Computed values

Task: estimate the r2SCAN+rVV10 result for BCl3 on clean Co(0001) (undissociated, 1.19 molecules/nm²) (remark: at best metastable, as a reacted form is lower in r2SCAN+rVV10).
Answer: q_ads (Bader, net) -0.72 e, ΔWF on adsorption -0.25 eV and absolute Hirshfeld spin moment of the adsorbate 0.02 μ_B

Q: What does r2SCAN+rVV10 give for HfBr4 adsorbed on Ru(0001) bearing a monolayer H overlayer in fcc hollows (undissociated, 0.99 molecules/nm²)?
A: The q_ads (Bader, net) is 0.00 e and the ΔWF on adsorption is -0.07 eV.

Q: What does r2SCAN+rVV10 give for O3 on hydroxylated α-quartz SiO2(0001) with 9.7 geminal (Q2) silanols per nm² (undissociated, 0.70 molecules/nm²)?
A: The q_ads (Bader, net) is -0.02 e and the vacuum level shift upon adsorption is -0.22 eV.

Q: What does rev-vdW-DF2 give for adsorbed CH2CCH on Rh(211)?
A: The total net Bader charge summed over the adsorbate atoms is -0.41 e, the adsorption-induced work function change at a coverage of one adsorbate per 1.07 nm² is -0.32 eV and the highest adsorbate normal-mode frequency (harmonic approximation) is 2996 cm⁻¹.

Q: What does r2SCAN+rVV10 give for SiH2Cl2 on unpassivated NiSi(010) in Pnma notation (short axis = b) (undissociated, 0.89 molecules/nm²) (remark: the thin slab distorts; the surface is metastable, as it has a lower form; at best metastable, as a reacted form is lower in r2SCAN+rVV10)?
A: The q_ads (Bader, net) is -0.92 e and the ΔWF on adsorption is 0.08 eV.

Task: estimate the r2SCAN+rVV10 result for C2H6 on clean Ir(111) (undissociated, 0.98 molecules/nm²).
Answer: q_ads (Bader, net) 0.01 e and ΔWF on adsorption -0.38 eV

Q: What does r2SCAN+rVV10 give for H2O adsorbed on Si(100)-(2×1), with one Br on each dimer atom (coverage 0.85 per nm², intact)?
A: The q_ads (Bader, net) is -0.04 e and the vacuum level shift upon adsorption is -0.19 eV.

Q: What does r2SCAN+rVV10 give for RuO4 adsorbed on Mo(110), with half a layer of O in threefold hollows (2×1) (coverage 0.89 per nm², intact) (remark: partly dissociated, with a bond stretched by over 18%; at best metastable, as a reacted form is lower in r2SCAN+rVV10; a bond of the surface opens)?
A: The q_ads (Bader, net) is -2.32 e and the ΔWF on adsorption is 0.13 eV.

Q: What does r2SCAN+rVV10 give for TiI4 adsorbed on fluorinated monoclinic HfO2(-111), with 18.3 F per nm² (coverage 0.76 per nm², intact) (remark: the surface is metastable, as it has a lower form; a bond of the surface opens)?
A: The q_ads (Bader, net) is 0.25 e and the vacuum level shift upon adsorption is -0.76 eV.